Simulation summary

- SnO2 (101) with a Pd (001) overlayer: r²SCAN+rVV10 with HSE06 band edges ΦBn 0.30 eV
- GaSb (110)–Re3B interface: r²SCAN with HSE06 band edges (remark: this method failed its lab check) ΦBn 0.18 eV, ΦBp 0.35 eV
- AlGaN2 (0001)–VNi2 interface: r²SCAN with HSE06 band edges (remark: this method failed its lab check) ΦBn 1.71 eV, ΦBp 2.47 eV
- SrHfO3 (001) with an Au (111) overlayer: r²SCAN+rVV10 with HSE06 band edges ΦBn 2.82 eV
- As substituting for Si at the Mo(110)/4H-SiC(0001) interface, 1.22×10¹⁴ cm⁻²: r²SCAN (remark: the cell has a built-in field; a lone dopant may differ; an idealized interface; this method failed its lab check on Si and Ge) Schottky barrier height for electrons, φBn 1.60 eV, barrier height for hole injection from the contact 1.00 eV
- CdS (000-1)–Yb interface: r²SCAN with HSE06 band edges (remark: this method failed a lab check: a barrier's change between two contacts on one III–V crystal; this method failed a lab check: a barrier's change between two nitrides or other such compounds on Si or Ge) ΦBn 0.13 eV, ΦBp 2.04 eV
- film of hexagonal Hf (10-11) on trigonal Si3N4 (10-10): r²SCAN+rVV10 with HSE06 band edges (remark: this method failed a lab check: a barrier's change between two metals on one substrate) ΦBn 3.75 eV, ΦBp 2.39 eV
- film of orthorhombic ZrSi2 (010) on cubic BaF2 (111): r²SCAN+rVV10 with HSE06 band edges (remark: this method failed a lab check: a barrier's change between two metals on one substrate) ΦBn 1.90 eV, ΦBp 6.93 eV
- CaCO3 (10−14) with a Cr (110) overlayer: r²SCAN+rVV10 with HSE06 band edges ΦBn 2.73 eV
- P63/mmc C(0001) on Fm-3m MgO(100): r²SCAN+rVV10 with HSE06 band edges (remark: this method failed a lab check: a barrier's change between two metals on one substrate) ΦBn 5.02 eV, ΦBp 1.68 eV
- diamond (111)–ZrGa2 interface: r²SCAN with HSE06 band edges (remark: this method failed its lab check) ΦBn 3.98 eV, ΦBp 1.32 eV
- La_Ti substitutional defect at the interface between TiSi(111) and Si(001), 1.12×10¹⁴ cm⁻²: HSE (remark: an idealized interface; the same calculation in r2SCAN failed its lab check) Schottky barrier height for electrons, φBn 0.52 eV, barrier height for hole injection from the contact 0.63 eV
- film of tetragonal TiGa3 (001) on trigonal Sm2O2S (01-11): r²SCAN+rVV10 with HSE06 band edges (remark: this method failed a lab check: a barrier's change between two metals on one substrate; 4f levels left out) ΦBn 0.91 eV, ΦBp 3.02 eV
- α-In2Se3 monolayer (tetrahedral In down) in contact with Au (110): r²SCAN+rVV10 with HSE06 band edges (remark: this method failed a lab check: a barrier's change between two contacts, against spectra) ΦBn 0.317 eV, ΦBp 1.221 eV
- BaWO4 (101) with a Sb (0001) overlayer: r²SCAN+rVV10 with HSE06 band edges ΦBn 3.47 eV
- β-Ga2O3 (100)–Co interface: r²SCAN with HSE06 band edges (remark: this method failed its lab check) ΦBn 0.60 eV, ΦBp 3.59 eV